Computed values

formula  symmetry  case  theory  remark  result
2H-ZnSe  -  biaxial ε_∥ = -0.75%, (0001) plane  Stillinger-Weber (force field)  -  ΔE vs. the undeformed cell 0.880 meV/atom; average in-plane stress (σ_xx + σ_yy)/2 (tensile > 0) -0.824 GPa
monoclinic ordered Zr₀.₂₅Ti₀.₇₅Si₀.₇₅Ge₀.₂₅  No. 6  biaxial ε_∥ = +1.2%, (001) plane  r²SCAN  -  V/N 16.1 Å^3/atom
orthorhombic Zr₂NbScH₆  No. 38  under 1.5 GPa  r²SCAN  -  DOS within ~0.2 eV of E_F 0.504 states/eV per atom
LaTi2BiO6  Cm  -  GGA-PBE  -  computed band gap E_g 0.00 eV
orthorhombic SnZnCTe  No. 24  biaxial ε_∥ = -1%, (001) plane  GGA-PBE  -  distance from Sn to its farthest first-shell neighbor 2.216 Å; out-of-plane strain ε_⊥ for the (001) orientation 0.878 %
tetragonal Pb₅InY₂  No. 139  -  MACE-MPA-0 (machine-learned potential)  -  stiffness matrix element C44 18.77 GPa; Hill-averaged Poisson ratio 0.364; longitudinal sound speed in the polycrystalline material 2.654 km/s; speed of sound (shear waves, polycrystal) 1.226 km/s; Debye temperature from elastic wave velocities 134.6 K
MoPt  P-6m2  -3% biaxial strain in the (0001) plane, other dimensions held  GGA-PBEsol  -  avg. NN distance r_NN 2.696 Å; shortest Pt–neighbor distance in the first coordination shell 2.696 Å; distance from Pt to its farthest first-shell neighbor 2.728 Å
Sb2MnFeO6  R3  -  r²SCAN  -  computed band gap E_g 0.00 eV
tetragonal SnCdBr₄  No. 129  -  LDA  doubtful: it includes the strain energy of another functional's geometry  enthalpy of formation -0.72 eV atom⁻¹
PdNiSi2  Pmc21  -2.4% uniaxial strain along [100]  r²SCAN  -  V/N 13.3 Å^3/atom
ZrPtS2Se2  -  sheet  TPSS  doubtful  valence band maximum below the vacuum level 5.45 eV
CuAu-ordered In₀.₅Ga₀.₅P  -  -  GFN1-xTB (tight binding)  -  wavenumber of the lowest-lying optical phonon at the Brillouin zone centre (negative if imaginary) 69.27 1/cm